Computed values

Crystal & Case & Method & Length of the new C-Sb bond in the product [Å] & Length of the new Cl-Ga bond in the product [Å] \\
\hline
clean GaSb (110) facet & reaction CCl4(g) → CCl3* + Cl* (dissociative adsorption; CCl3 goes to the Sb atom and Cl to the Ga atom) at two bonded surface atoms (bare Ga and bare Sb), surface supercell of 1.58 nm² & r²SCAN+rVV10 & 2.24 & 2.20 \\